Ga4NAs2P (R3m)
functional: DFT (r2SCAN)
DOS within ~0.2 eV of E_F: 0.059 states/eV per atom

gadolinium bismuth oxide Gd2BiO2 (I4/mmm), +2% (001) biaxial strain
functional: DFT (r2SCAN)
DOS within ~0.2 eV of E_F: 0.133 states/eV per atom
DOS spin polarization near E_F: -2.94 %
maximum site-projected spin moment: 6.920 μB
strain energy: 8.933 meV/atom
half-trace of the in-plane stress tensor (compression negative): 3.325 GPa

Mg-Ir-Cu-Al compound MgIrCuAl (F-43m)
functional: DFT (r2SCAN)
DOS within ~0.2 eV of E_F: 0.326 states/eV per atom
mean Fermi speed: 8.716 10⁵ m/s
direction-averaged Drude plasma frequency: 7.165 eV
product of resistivity and electron mean free path, averaged over directions: 9.274 10⁻¹⁶ Ω m²

Ti-Mo-Ru compound TiMoRu2 (Cmcm)
functional: DFT (r2SCAN)
DOS within ~0.2 eV of E_F: 0.834 states/eV per atom

Ta2V2CN3 (Pm)
functional: DFT (LDA)
DOS within ~0.2 eV of E_F: 0.519 states/eV per atom

Rh-Cu-Ti compound Rh3CuTi4 (P4/mmm)
functional: DFT (LDA)
DOS within ~0.2 eV of E_F: 1.107 states/eV per atom

Mg-La compound MgLa2 (C2/c)
functional: DFT (PBEsol)
DOS within ~0.2 eV of E_F: 1.203 states/eV per atom
direction-averaged Drude plasma frequency: 3.240 eV
product of resistivity and electron mean free path, averaged over directions: 17.24 10⁻¹⁶ Ω m²

yttrium nickel boride YNiB2 (Amm2), at the lattice parameters of YNiC2
functional: DFT (LDA)
DOS within ~0.2 eV of E_F: 0.684 states/eV per atom
mean Fermi speed: 2.545 10⁵ m/s

CaMg2Au3 (P4/mmm)
functional: r2SCAN+SOC
DOS within ~0.2 eV of E_F: 0.332 states/eV per atom

fluorite-type PtAl2, uniaxial strain ε = +1.2% along [111]
functional: TPSS
DOS within ~0.2 eV of E_F: 0.393 states/eV per atom
mean Fermi speed: 9.986 10⁵ m/s
strain energy: 1.044 meV/atom
uniaxial tensile stress (negative in compression): 1.569 GPa

Ti-Co-Ga compound Ti3Co2Ga3 (P-62m)
functional: LDA (VWN)
DOS within ~0.2 eV of E_F: 0.526 states/eV per atom

Ti-Pd compound Ti3Pd5 (P4/mmm)
functional: HSE12s
remark: doubtful: the k-mesh, or the interpolation on it, may be too coarse
DOS within ~0.2 eV of E_F: 0.434 states/eV per atom

ScRuNiZn (Pmmm)
functional: DFT (LDA)
DOS within ~0.2 eV of E_F: 0.485 states/eV per atom
mean Fermi speed: 4.199 10⁵ m/s

Ca-Pd compound Ca5Pd (P-62m)
functional: revTPSS
DOS within ~0.2 eV of E_F: 0.835 states/eV per atom

Mg-Zn-Ga compound MgZnGa (I4mm)
functional: DFT (r2SCAN)
DOS within ~0.2 eV of E_F: 0.316 states/eV per atom
mean Fermi speed: 13.19 10⁵ m/s
direction-averaged Drude plasma frequency: 9.947 eV
intraband plasma energy for polarisation parallel to the basal plane: 10.38 eV
bare c-axis plasma frequency ω_p,c: 9.022 eV
product of resistivity and electron mean free path, averaged over directions: 7.588 10⁻¹⁶ Ω m²

titanium tin carbide Ti2SnC (R3m)
functional: DFT (r2SCAN)
DOS within ~0.2 eV of E_F: 0.386 states/eV per atom
mean Fermi speed: 5.156 10⁵ m/s